Computed values

Ti10O19 (C2/m, no. 12) was studied in r2SCAN, where its crystallographic density Dx equals 3.99 g/cm³, its formation energy with respect to competing phases equals 10 meV atom⁻¹, its cohesive energy equals 6.77 eV atom⁻¹ and its density of states at the Fermi energy equals 0.14 per eV per atom. As measured, Ti10O19 (phase not stated) has a cohesive energy of 6.5508 eV per atom (0 K).
DyCsTe4 (P4/nbm, no. 125) was studied in HSE06 (remark: 4f levels left out), where its calculated Eg^dir equals 1.49 eV and its bandgap calculated with spin–orbit coupling (SOC) equals 0.64 eV.